First-principles data

elementary step N2H4* → NH2NH* + H* on C6H6-covered Mo(110) with 1.7 preadsorbed C6H6 per nm², 1.75 nm² of surface per periodic cell / optB88-vdW//rev-vdW-DF2 (remark: not checked against measurements) / reaction energy at infinite separation of the adsorbed species: -1.31 eV
bare IrO2(110), etch step *Ir + *OH + HCl(g) → *Ir-Cl + H2O(g) (HCl turning OH into H2O; once the site has reacted with 1 HCl), 1.20 nm² cell / RPBE//r2SCAN+rVV10 (remark: not checked against measurements; other bonds change too) / reaction energy ΔE = E(separated products) − E(separated reactants), best site found: -0.15 eV
reaction cyclo[C(CH3)N(CH3)SiHN(CH3)]* → SiHN(C(CH3)(NCH3))(CH3)* on Ni/Si-terminated NiSi(010) (axes b < a < c) / r2SCAN+rVV10//rev-vdW-DF2 (remark: not checked against measurements) / reaction energy at infinite separation of the adsorbed species: -0.16 eV
CaMgSi2O6 (amorphous), reaction Mg-O + NH3 → Mg-NH2 + H-O of one molecule with one Mg-O bond, avg. over 3 typical bond sites / r2SCAN+rVV10 (remark: this method missed its lab check on reaction energies; a learned potential made the glass; the search is unsure in glasses with a metal; many such bonds gave no path; at some sites the attacked bond doesn't fully break; at some sites the product is barely a minimum) / reaction energy relative to the gas-phase molecule and the pristine glass (negative = exothermic): 1.57 eV
the reaction CH3CH2I* → CH3CHI* + H* on Ir(111) precovered with 1.9 (MeCp) per nm², 1.61 nm² cell / optB88-vdW//rev-vdW-DF2 (remark: not checked against measurements) / reaction energy at infinite separation of the adsorbed species: -0.08 eV
the reaction Si3H8* + I* → SiH3SiH2SiH2* + HI* on Si-terminated hexagonal MoSi2(10-11) / optB88-vdW//rev-vdW-DF2 (remark: not checked against measurements; the surface itself rearranges; a bond is so stretched that an adsorbate may be little more than its pieces) / reaction energy at infinite separation of the adsorbed species: 0.68 eV
SiO2(101) (α-cristobalite, 4.9 single silanols/nm²), reaction O-AlEt2* + N2H4 → O-AlEt(NHNH2)* + C2H6 (co-reactant's ligand exchange; following O-H* + AlEt3 → O-AlEt2* + C2H6; the grafted Al is bonded to one O and one OH of the surface), calculated in a cell of 1.63 square nanometers / r2SCAN+rVV10 (remark: not checked against measurements) / energy of reaction ΔEr (reactants and products both separated): -0.60 eV / ΔE from infinitely separated reactants to infinitely separated products for the best of the sites tested: -1.61 eV / net energy change for adsorption plus surface reaction, starting from separated reactants and excluding product desorption: -0.94 eV / desorption energy of the gas-phase product: 0.34 eV
the reaction Si2H6* → SiH3SiH2* + H* on Si-terminated tetragonal WSi2(112) precovered with 8.0 Cl per nm², 1.24 nm² cell / optB88-vdW//rev-vdW-DF2 (remark: not checked against measurements; the surface itself rearranges; the layer rearranges into a lower form than its reference; the layer rearranges into a higher form than its reference, and a lower one may exist; the layer has a lower arrangement that the search missed; may include a further rebuilding of the surface) / reaction energy at infinite separation of the adsorbed species: 0.62 eV
CH3CH2I* dissociation to C2H5* + I* at the (111) surface of copper / r2SCAN+rVV10//rev-vdW-DF2 (remark: not checked against measurements) / reaction energy at infinite separation of the adsorbed species: -0.97 eV
bare monoclinic HfO2(001), etch step *HfBr2 + HBr(g) → *HfBr2-Br + H (on 1 O), where Br is shared with Hf (HBr splitting its H-Br bond; once the site has reacted with 2 HBr), 1.06 nm² cell / RPBE//r2SCAN+rVV10 (remark: not checked against measurements; other bonds change too; the product isn't quite the equation's; the surface is metastable, as it has a lower form) / reaction energy ΔEr from the isolated reactants to the product: -0.64 eV
CH2CCHCCH(ads) → CH2CCH(ads) + CHC(ads) on NiAl(100) with Al termination / r2SCAN+rVV10//rev-vdW-DF2 (remark: not checked against measurements) / reaction energy at infinite separation of the adsorbed species: -0.25 eV
CH3C(CH2)O* dissociation to CH3C(CH)O* + H* at the (110) surface of tungsten / optB88-vdW//rev-vdW-DF2 (remark: not checked against measurements) / reaction energy at infinite separation of the adsorbed species: -0.49 eV
β-Ga2O3(010) surface without terminating groups, etch step (*F)(*O)2(*OH)GaF2 → the surface without it + GaF3(g) (GaF3 leaving; once the site has reacted with 3 HF), computational cell spanning 1.37 nm² in the surface plane / HSE06-D3(BJ)//r2SCAN+rVV10 (remark: not checked against measurements; other bonds change too; the surface is metastable, as it has a lower form) / energy of reaction to form the isolated products: 3.68 eV / desorption energy of the gas-phase product: 2.94 eV
HCHO* dissociation to CH2* and O* on the PhEt-covered Ru(0001) surface (1.3 PhEt/nm²), 1.59 nm² cell, PhEt: ethylbenzene / rev-vdW-DF2 (remark: not checked against measurements) / reaction energy at infinite separation of the adsorbed species: -1.05 eV
β-Si3N4(0001) surface without terminating groups, etch step *NH2 + *NH → *N + NH3(g) (NH3 forming from NH2 and a neighbouring NH; once the site has reacted with 3 HBr), computational cell spanning 1.50 nm² in the surface plane / HSE06-D3(BJ)//r2SCAN+rVV10 (remark: not checked against measurements; the initial surface may have a lower form; the surface is metastable, as it has a lower form) / energy of reaction to form the isolated products: 1.77 eV / reaction energy with the products still on the surface, before desorption: -0.42 eV
loss of a C atom from CNH* to the Al-terminated Ni2Al3(10-11) surface, leaving NH* + C* / optB88-vdW//rev-vdW-DF2 (remark: not checked against measurements) / reaction energy at infinite separation of the adsorbed species: -1.68 eV